- H-covered Si(001)-2×1, reaction CH3(g) + H* → CH4(g) (abstraction by a radical) at a surface Si atom, 2.36 nm² cell: r2SCAN+rVV10 (remark: its k-points omit Γ, so the gap may be too wide) ε_HOMO of the starting slab relative to the vacuum level -5.38 eV, slab LUMO energy relative to vacuum before the reaction step -3.40 eV, energy of the slab's highest occupied state with respect to vacuum after reaction and desorption of any gaseous byproduct -5.13 eV
- Ge(110), with one H on each top Ge atom, etch step (*Ge)(*GeH)2Ge• + CF4(g) → (*Ge)(*GeH)2GeF + CF3(g) (the dangling bond taking F from CF4), 1.36 nm² cell: r2SCAN+rVV10 (remark: its k-points omit Γ, so the gap may be too wide) position of the slab's highest filled level prior to reaction, with the vacuum level set to zero -4.88 eV, lowest unoccupied level of the slab relative to the vacuum level before reaction -4.07 eV, E_HOMO − E_vac of the slab (after the step, any gaseous product desorbed) -5.18 eV
- hydroxylated m-HfO2(-111) surface with 2.3 nm⁻² terminal and 2.3 nm⁻² bridging OH, reaction O-H* + O-AlMe2* → (O)2AlMe* + CH4 (later ligand exchange; following O-H* + AlMe3 → O-AlMe2* + CH4; the grafted Al is bonded to one O and one OH of the surface), slab area 1.31 nm² per cell: r2SCAN+rVV10 ε_HOMO of the starting slab relative to the vacuum level -6.57 eV, slab LUMO energy relative to vacuum before the reaction step -2.20 eV, outward dipole change Δμ per cell (TS − initial surface) 0.11 e Å
- (101) surface of α-cristobalite SiO2 with 4.9 Q³ silanols per nm², reaction O-Ta(NMe2)2(OH)2* + H2O → O-Ta(NMe2)(OH)3* + HNMe2 (co-reactant's ligand exchange; following O-H* + Ta(NMe2)5 → O-Ta(NMe2)4* + HNMe2 and then O-Ta(NMe2)4* + H2O → O-Ta(NMe2)3(OH)* + HNMe2 and then O-Ta(NMe2)3(OH)* + H2O → O-Ta(NMe2)2(OH)2* + HNMe2; the grafted Ta is bonded to one O and one OH of the surface), slab area 1.63 nm² per cell: r2SCAN+rVV10 ε_HOMO of the starting slab relative to the vacuum level -5.55 eV, slab LUMO energy relative to vacuum before the reaction step -1.94 eV, outward dipole change Δμ per cell (TS − initial surface) 0.20 e Å
- otherwise adsorbate-free Si(001)-(2×1), reaction Br* + H* → HBr(g) (recombinative desorption) at facing atoms of two dimer rows (Si-Br and Ge-H), slab area 2.36 nm² per cell: r2SCAN+rVV10 (remark: a state with two lone dangling bonds may have a lower, spin-polarized form; its k-points omit Γ, so the gap may be too wide) energy of the slab's highest occupied state with respect to vacuum after reaction and desorption of any gaseous byproduct -5.34 eV, slab LUMO energy relative to vacuum after the reaction step (any gaseous product removed) -4.75 eV
- hydrogen-covered AlN(0001), neutral As atom on N's site, 3/4-monolayer H on the top-layer atoms, 1.00 nm² in-plane cell: r2SCAN+rVV10 (remark: includes a rearrangement of the surface; its k-points omit Γ, so the gap may be too wide) highest occupied level of the slab (with As in the sixth atomic layer, relative to vacuum) -8.15 eV, lowest unoccupied level of the slab (with As in the sixth atomic layer, relative to vacuum) -4.20 eV
- clean amorphous InGaZnO4 surface, reaction AlMe2(OiPr) → AlMe(OiPr)* + Me* (dissociative adsorption), slab area 1.16 nm² per cell: r2SCAN+rVV10 (remark: one patch of a glass that a learned potential made) ε_HOMO of the starting slab relative to the vacuum level -7.24 eV, slab LUMO energy relative to vacuum before the reaction step -5.32 eV, outward dipole change Δμ per cell (TS − initial surface) 0.36 e Å
- F/H-terminated AlN(10-10) (one F per surface Al, one H per surface N), etch step *AlF + *N + HF(g) + H2O(g) → *AlF-F + *N-H + H2O(g), where F is shared with Al (HF splitting its H-F bond over AlF and N, with H2O as the proton's relay), supercell cross-section 0.93 nm²: r2SCAN+rVV10 position of the slab's highest filled level prior to reaction, with the vacuum level set to zero -8.55 eV, lowest unoccupied level of the slab relative to the vacuum level before reaction -3.28 eV, E_HOMO − E_vac of the slab (after the step, any gaseous product desorbed) -8.69 eV, lowest unoccupied energy level of the slab relative to vacuum after the reaction step and removal of any gaseous product -3.44 eV
- clean AlN(11-20) surface, neutral Sc atom on Al's site, slab area 1.07 nm² per cell: r2SCAN+rVV10 (remark: its k-points omit Γ, so the gap may be too wide) highest occupied level of the slab (with Sc in the fifth atomic layer, relative to vacuum) -6.10 eV, lowest unoccupied level of the slab (with Sc in the fifth atomic layer, relative to vacuum) -2.06 eV
- adsorbate-free wurtzite-type ZnO(10-10), etch step CH2F2(g) → CH2F (on 1 O and 1 Zn) + F (on 1 Zn), with the surface's Zn-O formed, and Zn-O parted (CH2F2 breaking its C-F bond), supercell cross-section 1.34 nm²: r2SCAN+rVV10 position of the slab's highest filled level prior to reaction, with the vacuum level set to zero -5.91 eV, lowest unoccupied level of the slab relative to the vacuum level before reaction -4.68 eV, dipole change Δμ per cell along the outward surface normal (TS minus starting surface) -0.13 e Å
- OH-functionalized amorphous Ta2O5 (4.7 groups/nm²), reaction O-H* + O-Hf(C5H5)(NMe2)2* → (O)2Hf(C5H5)(NMe2)* + HNMe2 (later ligand exchange; following O-H* + HfCp(NMe2)3 → O-Hf(C5H5)(NMe2)2* + HNMe2; the grafted Hf is bonded to one O of the surface), slab area 1.27 nm² per cell: r2SCAN+rVV10 (remark: one patch of a glass that a learned potential made; the starting surface has a lower form) ε_HOMO of the starting slab relative to the vacuum level -5.38 eV, slab LUMO energy relative to vacuum before the reaction step -2.60 eV, outward dipole change Δμ per cell (TS − initial surface) 0.22 e Å, transition-state Hirshfeld charge of the reacting oxygen atom -0.39 e
- amorphous Si3N4 with 4.3 NH2 and 4.3 NH per nm², etch step (*N)3Si(OH) + H2O(g) + H2O(g) → (*N)2Si(OH)2 + *NH + H2O(g) (H2O breaking the Si-N back bond, with a second H2O as the proton's relay), at the Si that starts bonded to O at 1.65, N at 1.74, N at 1.75 and N at 1.77 Å, whose 1.75 Å bond breaks, 1.16 nm² cell: r2SCAN+rVV10 (remark: one patch of a glass that a learned potential made; one site of one small amorphous model; the surface is metastable, as it has a lower form) position of the slab's highest filled level prior to reaction, with the vacuum level set to zero -4.68 eV, lowest unoccupied level of the slab relative to the vacuum level before reaction -0.86 eV, dipole change Δμ per cell along the outward surface normal (TS minus starting surface) -0.25 e Å, transition-state Hirshfeld charge of the reacting nitrogen atom -0.27 e
- clean Si(001)-2×1, strained by +1.5% in its plane, neutral P atom on Si's site, slab area 2.44 nm² per cell: r2SCAN+rVV10 (remark: its k-points omit Γ, so the gap may be too wide; the reference's carrier lies at the surface, so it depends on that one's depth) highest occupied level of the slab (with P in the third atomic layer (between the dimer rows), relative to vacuum) -5.01 eV, lowest unoccupied level of the slab (with P in the third atomic layer (between the dimer rows), relative to vacuum) -4.89 eV, highest occupied level of the slab (with P in the third atomic layer (under a dimer row), relative to vacuum) -5.06 eV, lowest unoccupied level of the slab (with P in the third atomic layer (under a dimer row), relative to vacuum) -4.85 eV
- SiC (4H polytype, (11-20) face, H-covered), neutral P atom on C's site, slab area 1.07 nm² per cell: r2SCAN+rVV10 (remark: its k-points omit Γ, so the gap may be too wide) highest occupied level of the slab (with P in the third atomic layer, relative to vacuum) -2.64 eV, lowest unoccupied level of the slab (with P in the third atomic layer, relative to vacuum) -2.06 eV, highest occupied level of the slab (with P in the fourth atomic layer, relative to vacuum) -2.65 eV, lowest unoccupied level of the slab (with P in the fourth atomic layer, relative to vacuum) -2.08 eV
- hydroxylated α-Al2O3(0001), with 15.3 bridging OH per nm², reaction O-H* + SiBr4 → O-SiBr3* + HBr (first ligand exchange), 1.37 nm² cell: r2SCAN+rVV10 ε_HOMO of the starting slab relative to the vacuum level -5.57 eV, slab LUMO energy relative to vacuum before the reaction step -0.60 eV, energy of the slab's highest occupied state with respect to vacuum after reaction and desorption of any gaseous byproduct -6.15 eV, slab LUMO energy relative to vacuum after the reaction step (any gaseous product removed) -1.81 eV
- clean bixbyite In2O3(111) surface, etch step *OH + *OH → *O + H2O(g) (H2O forming from OH and a neighbouring OH; once the site has reacted with 2 HCl), supercell cross-section 1.78 nm²: r2SCAN+rVV10 (remark: the initial surface may have a lower form) position of the slab's highest filled level prior to reaction, with the vacuum level set to zero -6.45 eV, lowest unoccupied level of the slab relative to the vacuum level before reaction -5.04 eV